Within the RPA on two polymorphs (on r2SCAN's orbitals), rutile-type ZrO2 is found to have a ΔE_RPA (this structure minus the other) of 64 meV atom⁻¹.

cristobalite-type BAsO4 was studied in the RPA on two polymorphs (on r2SCAN's orbitals), where its ΔE_RPA (this structure minus the other) equals -24 meV atom⁻¹.